crystal  case  theory  remark  result
Al (fcc) sigma-3 (112)[1-10] symmetric tilt grain boundary containing Cu  solute coverage of one atom per 0.78 nm²  r²SCAN  only its sign was checked against measurements  Rice-Wang embrittlement energy per solute atom, signed negative for embrittlers and positive for cohesion enhancers, solute at its lowest-energy site on either fracture surface 0.19 eV; ΔW_sep (solute at its lowest-energy fracture-surface site) 0.04 J m-2
α-cristobalite SiO2(101) surface with 4.9 single silanol groups per nm²  surface O atom (bonded to H and Si, and to Mg of the adsorbate; 0.1 Å below the adsorbate-free surface's top heavy atom) beside the adsorbed product of the step Mg-O-H* + Hf(NMe2)4 → Mg-O-Hf(NMe2)3* + HNMe2 (earlier: MgCp2 binds at O-H and loses Cp as CpH, then H2O replaces the grafted group's Cp with OH, releasing CpH), coverage 0.61 × 10¹⁴ cm⁻²  HSE06 ΔSCF on r²SCAN+rVV10 geometries  its lab check passed, but had no case like this; the product may have lower forms  O 1s core-electron binding energy (CEBE) from the adsorbate-free substrate's vacuum level on a scale anchored to one measured line 539.58 eV; binding energy offset of the oxygen 1s photoemission peak from the substrate's own peak 1.63 eV
van der Waals heterostructure of monolayer ZrSe2 on polar monolayer Ga2Se3 (α-In2Se3 structure)  1x1 on 1x1, misfit strain in the polar layer, its P away from ZrSe2, 6-coordinate side at the interface  HSE06 on r²SCAN+rVV10 geometries  not checked against measurements  calculated band gap 1.2 eV
gaseous Ir(Me-amd)(CO)2⁻  doublet, anion of: dicarbonyl(N,N'-dimethylacetamidinato)iridium  ωB97X-D3(BJ)  -  zero-point vibrational energy (ZPVE) 3.972 eV